DFT results

trigonal TlBiMgBr₆ (space group P3̄1c); r2SCAN+rVV10 shifted to the HSE06 gap; refractive index extrapolated to infinite wavelength: 2.08; electronic part of the relative permittivity (εel): 4.34; optical constant n at 589 nm: 2.19; long-wavelength birefringence: 0.033; birefringence value (Δn) at λ = 589 nm: 0.038; V-number: 14
tetragonal Rb₂ThBr₅Cl (space group I4mm); r2SCAN+rVV10 shifted to the HSE06 gap; refractive index extrapolated to infinite wavelength: 1.78; electronic part of the relative permittivity (εel): 3.17; optical constant n at 589 nm: 1.82; long-wavelength birefringence: 0.013; birefringence value (Δn) at λ = 589 nm: 0.015; V-number: 31